{"compound": "Co2PtNi2", "system": "(10-11)-oriented slab, around 9 Å in thickness, indices relative to the ordered structure's axes", "method": "TM", "density of states within about 0.2 eV of the Fermi level [states/eV per atom]": 1.082, "spin polarisation near the Fermi level [%]": -67.86, "largest spin moment on one atom [μB]": 2.010}
{"compound": "MgLaPd2Ga", "space_group": "I-4m2, No. 119", "method": "r²SCAN", "density of states within about 0.4 eV of the Fermi level [states/eV per atom]": 0.557}